| formula | symmetry | case | functional | remark | result |
|---|---|---|---|---|---|
| Mo(N(CH3)2)4 adsorbed on Mo(111) | - | - | r2SCAN+rVV10//rev-vdW-DF2 | the same calculation in rev-vdW-DF2 missed its lab check | chemisorption or physisorption energy (negative if bound) -4.00 eV; formation energy referenced to solid Mo and gas-phase CH<sub>4</sub>, NH<sub>3</sub> and H<sub>2</sub> 6.24 eV |
| rhombohedral Sb<sub>2</sub>Te<sub>3</sub> | - | Sn atom occupying a Te lattice site, 6c Wyckoff site, 3 Sb neighbors, mean distance 3.00 Å | r2SCAN+rVV10 with HSE06 band edges + a hydrogenic model with r2SCAN's band mass | an unsure finite-size correction; a lower state may be missing; spin-orbit coupling matters here, and is left out; this method missed its lab check | charge-state transition level (0/-) referenced to the VBM 0.00 eV; charge-state transition level (0/-) under the CBM 0.43 eV; charge-state transition level (-/2-) referenced to the VBM 0.00 eV; charge-state transition level (-/2-) under the CBM 0.43 eV |
| RuO<sub>4</sub>/m-ZrO<sub>2</sub>(-111) adsorption system, fluorinated surface with 18.0 fluorine atoms/nm² | - | non-dissociative adsorption, θ = 0.75 nm⁻² | r2SCAN+rVV10 | the surface is metastable, as it has a lower form | length of the shortest adsorbate-to-surface O-Zr bond 2.40 angstrom; maximum change in Ru–O bond length upon adsorption 0.030 angstrom |
| NH<sub>3</sub> adsorbed on the Rh(111) surface | - | - | r2SCAN+rVV10//rev-vdW-DF2 | the same calculation in rev-vdW-DF2 missed its lab check; the slab's lower magnetic state isn't used | chemisorption or physisorption energy (negative if bound) -1.26 eV |
| the gas-phase reaction Ni(CO)3(PF3) → Ni(CO)2(PF3) + CO | - | - | PBE0-D3(BJ) | this method missed its lab check | BDE_298 126.0 kJ mol⁻¹; entropy of reaction at 298 K and 1 bar 169 J/(mol K) |
| an adatom of In on free-standing monolayer 2H-WSe2 | - | - | r2SCAN+rVV10 | not checked against measurements | uncharged defect formation energy with solid indium as the reservoir 1.72 eV |
| YTe<sub>2</sub> | P4/nmm | geometry optimized at the r²SCAN level | PBEsol + Boltzmann transport with a constant mean free path | not checked against measurements; without dispersion, so weakly bound layers or chains may lie too far apart | transverse orbital magnetoresistance Δρ/ρ at Bλ = 100 T nm (averaged over three axes) 0.89 %; transverse orbital magnetoresistance Δρ/ρ at Bλ = 1000 T nm (averaged over three axes) 44 %; longitudinal orbital MR (three-axis average, field × mean free path = 100 T nm) 0.071 %; longitudinal orbital MR (three-axis average, field × mean free path = 1000 T nm) 0.83 % |
| RuO<sub>4</sub> adsorbed on the Ru(10-15) surface | - | - | r2SCAN+rVV10//rev-vdW-DF2 | the same calculation in rev-vdW-DF2 missed its lab check | chemisorption or physisorption energy (negative if bound) -7.36 eV; formation energy relative to Ru(s), H<sub>2</sub>O(g) and H<sub>2</sub>(g) -0.17 eV |
| Mg-Hf co-doped wurtzite GaN with 16.7% Mg and 16.7% Hf on the cation sites | - | (0001) epitaxial film, +2% biaxial strain, alloy modeled by one Ga<sub>32</sub>Mg<sub>8</sub>Hf<sub>8</sub>N<sub>48</sub> SQS | DFT (PBEsol) | not checked against measurements | a 3.348 angstrom; lattice parameter c 5.119 angstrom |
| Si at the coincidence interface of Rh(111) with Si-terminated 3C-SiC(111) | - | one solute atom per 0.75 nm², with SiC strained 0.7% and 0.7% to fit a 4:3 surface-cell match at 30° rotation | RPBE | the same calculation in r2SCAN missed its lab check; an idealized interface, with no sites tried inside the SiC; the conductor would break within itself first | solute-induced change in the work of separation per solute atom in the Rice-Wang model, solute on the Rh side after fracture (negative = embrittling) -0.42 eV |
| reaction Ti(Cp)* + H* → Ti* + CpH* on Si-terminated C54-TiSi2(111) | - | - | harmonic transition-state theory on rev-vdW-DF2 | this method missed its lab check on barriers; only an estimate, as no saddle converged | lg(k<sub>f</sub>/s⁻¹) at 200 °C, site-normalised, unit coverages -14.6; lg(k<sub>f</sub>/s⁻¹) at 300 °C, site-normalised, unit coverages -9.6; lg(k<sub>f</sub>/s⁻¹) at 400 °C, site-normalised, unit coverages -6.2; log10(k<sub>rev</sub>/s⁻¹) at 300 °C, per site at unit coverages 10.7 |
| B<sub>2</sub>H<sub>6</sub> on hydroxylated h-La<sub>2</sub>O<sub>3</sub>(0001) (10.0 OH/nm²) | - | non-dissociative adsorption, θ = 0.83 nm⁻² | r2SCAN+rVV10 | not checked against measurements; one of several forms of this termination; the surface is metastable, as it has a lower form; at best metastable, as a reacted form is lower in r2SCAN+rVV10 | E<sub>slab</sub>+ads − E<sub>slab</sub> − E<sub>ads</sub>,free -0.39 eV |
| boron at the coincidence-lattice interface of iridium (111) with the nitrogen-terminated (111) face of TiN | - | one solute atom per 1.02 nm², with TiN strained 0.8% and 0.8% to fit a 16:13 surface-cell match at 13.9° rotation | DFT (r2SCAN) | not checked against measurements; an idealized interface, with no sites tried inside the TiN | E<sub>seg</sub>^FS, interstitial solute from bulk Ir to the TiN fracture surface (negative = bound) -2.45 eV |
| non-crystalline In–Ga–Zn oxide with [In]:[Ga]:[Zn] = 2:1:2 | - | O atom (bonded to 1 In and 3 Zn; 2.89 Å from the defect) at interstitial H (charge +1; as a hydroxyl; nearest metals In at 2.6 Å, In at 2.7 Å, Zn at 2.7 Å, Zn at 2.8 Å and Zn at 3.0 Å) | DFT (r2SCAN) | such values missed their lab check; a learned potential made the glass | electric quadrupole coupling constant C_Q of the O-17 nucleus 1.42 MHz; electric field gradient asymmetry parameter 0.07 |
| monoclinic Hf<sub>0.5</sub>Zr<sub>0.5</sub>O<sub>2</sub>, space group P21/c, doped with ytterbium (6.25% of cation sites) and containing 1.56% compensating oxygen vacancies | - | zero stress, one Hf<sub>15</sub>Zr<sub>15</sub>Yb<sub>2</sub>O<sub>63</sub> special quasirandom structure (SQS) | HSE06 on r2SCAN+rVV10 geometries | not checked against measurements | total energy relative to the ferroelectric orthorhombic phase (Pca21) -57.7 meV per formula unit |
| Cu-terminated θ-CuAl2(001) with a flat, clean surface | - | single primitive cell in the surface plane, no lateral supercell | LAK + Boltzmann transport | the same calculation in r2SCAN missed its lab check on pure metals | diffusivity of surface scattering, 1 - p (0 if perfectly specular) 0.191; one surface's contribution to (ρ − ρ<sub>0</sub>)d in a thick film 3.85 μΩ cm nm; complement of the specularity parameter, 1 - p, before structural relaxation (0 for specular scattering) 0.185; Δρ·d per surface, thick-film limit, p = 0 20.23 μΩ cm nm |
| clean Co(0001) | - | ordered monolayer of the alkyne C6H10 (R-C≡CH → RCC* + ½ H2, R = butyl), grafting density 4.76 molecules/nm², 1 per simulation cell | rev-vdW-DF2 | - | number of gauche defects in the tails 0 per cell; avg. no. of bonds to substrate 6 per molecule; average C–Co bond length (molecule–surface) 2.00 angstrom |
| a-In-Ga-O (cation ratio In:Ga = 1:2) | - | Ga atom (bonded to 5 O at 1.83 to 2.12 Å), pristine structure from quench run 1 | DFT (r2SCAN) | such values missed their lab check; a learned potential made the glass | C_Q(⁷¹Ga) -11.8 MHz; electric field gradient asymmetry parameter 0.64 |
| the gas-phase reaction SnH3Br → SnH3 + Br | - | - | PBE0-D3(BJ) | - | BDE_298 331.0 kJ mol⁻¹; entropy of reaction at 298 K and 1 bar 127 J/(mol K) |
| non-crystalline In–Ga–Zn oxide with [In]:[Ga]:[Zn] = 5:1:6 | - | O atom (of a hydroxyl; neighbours Zn at 1.99 Å (which has 4 O), In at 2.28 Å (6 O), In at 2.38 Å (4 O); H at 0.975 Å; 0.97 Å from the defect) at interstitial H (charge -1; as a hydroxyl; nearest metals Zn at 2.4 Å, In at 2.6 Å, In at 2.8 Å, In at 2.9 Å and In at 3.1 Å) | r2SCAN ΔSCF | a learned potential made the glass; metals trap two of the electrons, and in HSE06 such forms are almost never as stable as charge +1; includes a lasting rearrangement of the glass; without the cell's charged background, about 0.2 eV higher per unit of positive charge | ΔBE(O 1s) relative to the O mean in the defect-free film 1.51 eV |
| Ga<sub>2</sub>O<sub>3</sub> in the amorphous state | - | Ga atom (neighbours O at 1.81, 1.85, 1.87 and 1.96 Å; nearest metal Ga at 2.80 Å; 4.53 Å from the defect) at an O vacancy (charge +1; the missing O was bonded to 3 Ga; nearest metals Ga at 1.7 Å, Ga at 2.3 Å, Ga at 3.1 Å, Ga at 3.3 Å and Ga at 3.6 Å) | DFT (r2SCAN) | a learned potential made the glass; this form is never the stable one in HSE06 | s-orbital spin population in the atom's PAW sphere 0.002 electrons; p component of the local spin magnetization in the PAW sphere 0.004 electrons; l = 2 spin population in the atom's PAW augmentation sphere 0.002 electrons |
| clean Ir(111) | - | surface Ir atom (bonded to 9 Ir, and to F of the adsorbate; level with the adsorbate-free surface's top heavy atom; one of 2 alike) beside reacted F2 (split into 2 × F (on Ir)), adsorbate coverage of 0.98 per nm² | r2SCAN on r2SCAN+rVV10 geometries | other products may be lower | net Bader charge of the iridium atom in the ground state 0.33 e; final-state Bader charge of Ir, including the core-hole charge 0.14 e |
| bare, unpassivated (110) RuAl | - | Al atom (bonded to 3 C, and to 2 Ru and Al of the surface) of intact adsorbed AlEt3, adsorbate coverage of 1.00 per nm² | RPBE ΔSCF on r2SCAN+rVV10 geometries | its lab check passed, but had no case like this; its calibration, in a metal, may not carry over | Al 2p3/2 core-level binding energy relative to E<sub>F</sub> (calibrated against one experimental peak) 72.31 eV |
| intermediate of the gas-phase oxidative addition Cu(hfac) + Si2H6 → Cu(SiH3)2(hfac) | - | singlet, with both the old and the new bonds; hfac: hexafluoroacetylacetonate | r2SCAN-D4//ωB97X-D3(BJ) | not checked against measurements | enthalpy relative to the separated reactants at 298 K -136.1 kJ mol⁻¹ |
| gas-phase dissociation Mo(NtBu)F2 → Mo(NtBu)F + F | - | - | r2SCAN-D4//ωB97X-D3(BJ) | not checked against measurements | BDE(0 K) 5.38 eV |
| non-crystalline In–Ga–Zn oxide with [In]:[Ga]:[Zn] = 2:2:1 | - | Ga atom (with a share of the trapped electrons; neighbours O at 1.87, 1.89 and 1.90 Å; nearest metal In at 2.57 Å; 3.64 Å from the defect) at interstitial H (charge -1; as a hydroxyl; nearest metals Ga at 2.3 Å, In at 2.7 Å, Ga at 2.9 Å, In at 2.9 Å and Ga at 2.9 Å) | HSE06 ΔSCF on r2SCAN geometries | not checked against measurements; a learned potential made the glass; metals trap two of the electrons, and in HSE06 such forms are almost never as stable as charge +1; without the cell's charged background, about 0.2 eV higher per unit of positive charge | ΔBE(Ga 2p) relative to the Ga mean in the defect-free film -0.69 eV |
| CH<sub>3</sub>CH<sub>2</sub>CH<sub>2</sub>CH<sub>3</sub> adsorbed on the Pt(111) surface | - | - | r2SCAN+rVV10//rev-vdW-DF2 | the same calculation in rev-vdW-DF2 missed its lab check on binding energies | G<sub>ads</sub> (harmonic), 10 Pa, 200 °C 0.38 eV; G<sub>ads</sub> (harmonic), 10 Pa, 300 °C 0.61 eV; G<sub>ads</sub> (harmonic), 10 Pa, 400 °C 0.84 eV |
| gaseous SiCl2(OSiH3) | - | name: dichloro(siloxo)silicon | ωB97M-V//ωB97X-D3(BJ) | not checked against measurements | vertical ionization potential 8.72 eV; IE_ad 7.17 eV; vertical EA 1.64 eV; AEA 2.80 eV; VDE (anion) 3.75 eV |
| surface reaction TiBr<sub>4</sub>(a) → TiBr<sub>3</sub>(a) + Br(a) on the Si termination of TiSi(210) (unit cell axes b < c < a) | - | - | rev-vdW-DF2 | this method puts whole depositions too far uphill | energy of reaction with all species adsorbed separately -0.24 eV |
| BH<sub>3</sub> adsorbed on the W(110) surface | - | - | detailed balance with unit sticking on r2SCAN+rVV10//rev-vdW-DF2 | the same calculation in rev-vdW-DF2 missed its lab check on binding energies | log10 k<sub>des</sub> (s⁻¹) at 200 °C -19.7; log10 k<sub>des</sub> (s⁻¹) at 300 °C -13.3; log10 k<sub>des</sub> (s⁻¹) at 400 °C -8.8 |
| gas-phase dissociative electron attachment e⁻ + GeH3(OtBu) → GeH2(OtBu)⁻ + H | - | - | B2GP-PLYP-D3(BJ)//ωB97X-D3(BJ) | not checked against measurements | E<sub>th</sub> (thermochemical, 0 K) 1.73 eV |
| La–Ce co-doped polar o-phase Hf<sub>0.5</sub>Zr<sub>0.5</sub>O<sub>2</sub> (Pca2_1) with La on 6.25% and Ce on 3.12% of cation sites, compensated by vacancies on 1.56% of O sites | - | zero stress, one Zr<sub>15</sub>Hf<sub>14</sub>La<sub>2</sub>CeO<sub>63</sub> special quasirandom structure (SQS) | DFT (PBEsol) | - | average low-frequency dielectric constant at constant strain 26.3; static dielectric constant along the long a axis at fixed strain 22.8; ε<sub>22</sub>(0), electronic plus ionic, at fixed strain 28.0; polar-axis (c) static dielectric constant, strain-clamped 28.1 |